DFT results

| Crystal | System | Method | Remark | Result |
|---|---|---|---|---|
| the reaction HCO* → CO* + H* on Co/Si-terminated CoSi(100) | - | harmonic transition-state theory on optB88-vdW//rev-vdW-DF2 | the same calculation in rev-vdW-DF2 missed its lab check on barriers; the saddle is mainly another motion than the bond's breaking | log10(k<sub>1</sub>/s⁻¹), forward step, T = 200 °C 9.0; log10(k<sub>1</sub>/s⁻¹), forward step, T = 300 °C 9.8; log10(k<sub>1</sub>/s⁻¹), forward step, T = 400 °C 10.4; log10 of the backward rate constant in site⁻¹ s⁻¹ at 300 °C and unit coverages 1.3 |
| gaseous AlH(CH3)F | 10 Pa in 100 Pa of N2 | unimolecular rate theory on CCSD(T)//PBE0-D3(BJ) | the same calculation in ωB97M-V missed its lab check on main-group rates | decadic logarithm of the maximum total rate coefficient for single-step unimolecular decomposition in s⁻¹ at 100 °C -30.7; decadic logarithm of the maximum total rate coefficient for single-step unimolecular decomposition in s⁻¹ at 200 °C -20.9; decadic logarithm of the maximum total rate coefficient for single-step unimolecular decomposition in s⁻¹ at 300 °C -14.6; decadic logarithm of the maximum total rate coefficient for single-step unimolecular decomposition in s⁻¹ at 400 °C -10.1; temperature at which the maximum estimate of the total one-step unimolecular dissociation rate reaches 0.01 s⁻¹ 740 °C |